Computed values

With r2SCAN with spin-orbit coupling, we obtain for HgAl$_{2}$Te$_{4}$ (#82) a r2SCAN k-linear spin-splitting coefficient at the VBM of 0.04 eV Å and a valence-band-edge valley splitting calculated with r²SCAN of 0.000 meV.
Calculations on Hg$_{2}$SiTe$_{4}$ (#82) with r2SCAN with spin-orbit coupling yield a r2SCAN k-linear spin-splitting coefficient at the VBM of 0.10 eV Å and a valence-band-edge valley splitting calculated with r²SCAN of 0.000 meV.
With r2SCAN with spin-orbit coupling, we obtain for Pb$_{2}$ZnTe$_{3}$ (#160) a r2SCAN k-linear spin-splitting coefficient at the VBM of 2.66 eV Å and a valence-band-edge valley splitting calculated with r²SCAN of 0.000 meV.
With r2SCAN with spin-orbit coupling, we obtain for Pb$_{4}$ZnTe$_{5}$ (#156) a r2SCAN k-linear spin-splitting coefficient at the VBM of 2.83 eV Å and a valence-band-edge valley splitting calculated with r²SCAN of 0.000 meV.
Calculations on HgInAlS$_{4}$ (#82) with r2SCAN with spin-orbit coupling yield a r2SCAN k-linear spin-splitting coefficient at the VBM of 0.13 eV Å and a valence-band-edge valley splitting calculated with r²SCAN of 0.000 meV.